Computed values

formula, symmetry, system, theory, remark, result
InGaAl2Se6, No. 146, -, DFT (PBEsol), doubtful, DOS within ~0.4 eV of EF 0.026 states/eV per atom
Ti4Ru5Ni, No. 123, "Fe atom occupying a Ru lattice site (next to 4 Ni, 6 Ru and 4 Ti), 5% Fe", DFT (PBE), -, DOS within ~0.4 eV of EF 0.712 states/eV per atom; DOS spin polarization near EF -18.61 %; M_tot per cell 7.392 μ_B; largest local magnetic moment (spin contribution) 2.416 μ_B
TaMoN2, No. 174, "Nb atom occupying a Mo lattice site (site 2 of 3), 1 in 9", DFT (PBEsol), -, DOS within ~0.4 eV of EF 0.475 states/eV per atom
Hf2S2TeSe, No. 156, "neutral vacancy on the S sublattice (site 4 of 4), 36-atom cell", PBE+D3(BJ), doubtful, DOS within ~0.4 eV of EF 0.317 states/eV per atom
Rh, Fm-3m, "neutral N interstitial, 27-atom cell", DFT (PBEsol), -, DOS within ~0.4 eV of EF 1.322 states/eV per atom
TiTa2NbC4, No. 10, "Hf atom occupying a Ta lattice site (site 2 of 2), 25% Hf", DFT (PBE), -, DOS within ~0.4 eV of EF 0.320 states/eV per atom
Sr2CuO4, No. 139, "N atom occupying an O lattice site (next to 1 Cu), 1 in 20", DFT (PBE), -, DOS within ~0.4 eV of EF 0.456 states/eV per atom
TiTaSi4, No. 12, -, revPBE, -, DOS within ~0.4 eV of EF 0.412 states/eV per atom